Computed values

HSE06 hybrid DFT gives interstitial zirconium in Si-I (charge +2, spin 1, about C3v symmetry, nucleus: Si with 4 Si at 2.32 to 2.46 Å and 1 Zr at 2.57 Å, 2.57 Å from the atom with the most spin) (remark: the isotropic part lacks core polarization) a ²⁹Si A-tensor principal component of least magnitude of 3.74 MHz, a middle principal silicon-29 HFC value by magnitude of 3.74 MHz and a largest-magnitude principal value of the ²⁹Si hyperfine tensor of 6.96 MHz.

HSE06 hybrid DFT predicts that the oxygen-vacancy pair (O(C)–Va(C)) in 3C-SiC in #216 (3C polytype, charge +1, spin 1/2, about Cs symmetry, nucleus: Si with 4 C at 1.88 to 1.91 Å, 3.06 Å from the atom with the most spin, mean of 2 alike) (remark: the isotropic part lacks core polarization) has a ²⁹Si A-tensor principal component of least magnitude of -6.60 MHz, a middle principal silicon-29 HFC value by magnitude of -6.78 MHz and a largest-magnitude principal value of the ²⁹Si hyperfine tensor of -10.4 MHz.